DFT results

Task: estimate the EAM (force field) result for the (100) surface of CoPtCu2 (I-4m2) (7.4 Å film).
Answer: E_surf 2.21 J/m2

Q: What does LDA give for TaCu2Al (P4mm, #99)?
A: The average DOS within approximately ±0.2 eV of the Fermi level is 0.363 states/eV per atom and the average band velocity magnitude at E_F is 5.916 10⁵ m/s.

Q: What does HSE06 give for the (100) surface of Ta6CrRu (I4/mmm, #139) (thickness t = 6.7 Å)?
A: The average DOS within approximately ±0.2 eV of the Fermi level is 0.921 states/eV per atom.

Task: estimate the LDA result for an atomically thin sheet of CoPtSe4 (P2/m, #10) (layer number N = 1).
Answer: energy of cleavage 0.79 J/m2

Q: What does HSE06 give for V6RhCo (Pm-3, #200)?
A: The average DOS within approximately ±0.4 eV of the Fermi level is 0.548 states/eV per atom.

Q: What does rigid-ion Morse (force field) give for TiSnO4 (I41md, #109)?
A: The mean atomic volume is 11.2 A^3/atom.

Q: What does HSE06 give for a neutral v(Sn) center in Ba4SrSn3O12 (Im-3m, #229) (periodic cell with 40 atoms) (remark: doubtful: a missing or small moment may come from starting with too little spin, or none)?
A: The average DOS within approximately ±0.4 eV of the Fermi level is 0.642 states/eV per atom.

Q: What does MS1 give for the (100) surface of NbNiAl2 (I-4m2, #119) (thickness t = 7.5 Å)?
A: The average DOS within approximately ±0.2 eV of the Fermi level is 0.834 states/eV per atom.

Task: estimate the r2SCAN result for a Te(Br) center (next to 2 Ca and 1 Mn) in a sheet of Ca2MnBr6 (substituted fraction x = 1/18) (remark: doubtful).
Answer: IP 6.25 eV

Task: estimate the HSE06 result for the (10-10) surface of Mg6MnGa2 (P-62m) (13.9 Å film) (remark: not the ground state).
Answer: calculated energy band gap 0.00 eV

Task: estimate the PBEsol result for Zn4Al (C2/m, #12).
Answer: Debye characteristic temperature from elastic data 219.1 K

Q: What does r2SCAN give for an Al(Ge) center (site 5 of 5) in ordered Ge2.5Si1.5C3 (Cm, #8) (substituted fraction x = 1/20)?
A: The energy of substitution is -0.60 eV.

Q: What does PBEsol give for Ru substituting for Fe in FeCoNi4 (P3m1) (11.1% Ru)?
A: The average DOS within approximately ±0.4 eV of the Fermi level is 1.376 states/eV per atom, the spin polarisation near the Fermi level is -50.24 %, the net spin magnetization integrated over the cell is 55.78 μ_B and the max. atomic spin moment m_s is 2.283 μ_B.

Task: estimate the HSE06 result for a Sb(As) center in CaYNi2As2 (P-3m1, #164) (doped with 12.5% antimony).
Answer: average DOS within approximately ±0.4 eV of the Fermi level 0.268 states/eV per atom

Task: estimate the PBEsol result for Bi substituting for Te (site 3 of 7) in Sn2Ge6SeTe7 (P1) (1 in 14).
Answer: unit cell dimension a 4.175 Å, length of lattice vector b 7.477 Å, unit-cell edge length c 13.95 Å, avg. dopant–NN distance (6 neighbors) 2.999 Å and volumetric strain based on volume per atom -0.524 %

Task: estimate the WC result for TiCuSb (I4/mmm, #139).
Answer: average DOS within approximately ±0.2 eV of the Fermi level 0.581 states/eV per atom